DFT results

Formula & Symmetry & Case & Theory & Remark & Calculated E_gap [eV] \\
\hline
Cs₂Ni₃Se₄ & Fmmm & - & mBJ & - & 1.2 \\
Cs₂GeCl₆ (caesium hexachlorogermanate) & - & (111) thin film, about 11 Å thick, with Cu for the outermost Cs & LDA & doubtful: the gap is so narrow that the bands may be crossed or inverted & 0.1 \\
Ta₂Nb₄CN₂ & C2 & - & PBE & - & 0.0 \\
MoSTe & Cm & isolated sheet, 1 layer & GLLB-SC & - & 1.9 \\